## TaVC (tantalum vanadium carbide) (P3m1)
DFT-r2SCAN results
heat of formation: -0.58 eV/atom

## RuVO4 (P21/c)
DFT-r2SCAN results
heat of formation: -1.93 eV/atom